formula, symmetry, case, method, remark, average Fermi velocity [×10⁵ m/s]
YZnGe, P6₃/mmc, r2SCAN structure, r2SCAN, -, 5.83
ZrTi₂Ga₄, I4/mmm, r2SCAN structure, r2SCAN + spin-orbit coupling, -, 4.24
CdMo6S8, R-3, r2SCAN structure, r2SCAN, -, 1.87
BaOs4Sb12, Im-3, r2SCAN structure, HSE06, -, 3.20
Zr₃O, R32, r2SCAN structure, LAK, -, 2.60
CsCl-type TiBe, -, r2SCAN structure, r2SCAN, -, 3.64
Ca5Pd2, C2/c, "r2SCAN structure, axes b < c < a", r2SCAN + spin-orbit coupling, -, 4.11
SrNiSi₃, I4mm, r2SCAN structure, PBEsol, -, 7.05
TlMo₃Te₃, P6₃/m, r2SCAN structure, HSE06, "without dispersion, so weakly bound layers or chains may lie too far apart; its Fermi surface is small, so slight doping could change this greatly; this method found a gap on its coarse mesh, which may be false", 8.37
Zr₂Au, I4/mmm, r2SCAN structure, r2SCAN, the lattice has imaginary phonons at 295 K in one or more functionals, 5.57
LaAuSb, P6₃/mmc, r2SCAN structure, r2SCAN + spin-orbit coupling, "without dispersion, so weakly bound layers or chains may lie too far apart; its Fermi surface is small, so slight doping could change this greatly", 4.13
kingstonite (Rh₃S₄), -, "r2SCAN structure, axes c < a < b", r2SCAN + spin-orbit coupling, -, 2.62
LaCo₂B₂, I4/mmm, r2SCAN structure, PBEsol, -, 4.19
hcp Sr, -, r2SCAN structure, HSE06, -, 5.79
cementite-type Pd₃Si, -, "r2SCAN structure, axes c < a < b", PBEsol, -, 4.68
La₃Sn₇, Cmmm, "r2SCAN structure, axes a < c < b", LAK, -, 6.35
Li₂Ta₃N₅, C2/m, "r2SCAN structure, axes b < c < a", r2SCAN + spin-orbit coupling, -, 6.26
LaRuSi₂, P2₁/m, "r2SCAN structure, axes b < a < c", HSE06, -, 5.98
PdBi, Cmc21, "r2SCAN structure, axes b < a < c", r2SCAN + spin-orbit coupling, -, 5.97
TlCu₆S₄, I4/mmm, r2SCAN structure, PBEsol, -, 2.61
SrCd2, Imma, "r2SCAN structure, axes a < b < c", PBEsol, -, 5.56
Sc₂Rh₅GaB₂, P4/mbm, r2SCAN structure, LAK, -, 3.91
Mg₅Tl₂, Ibam, "r2SCAN structure, axes c < a < b", PBEsol, -, 8.69
SrNi₄Sn₂, I4/mcm, r2SCAN structure, r2SCAN, -, 3.53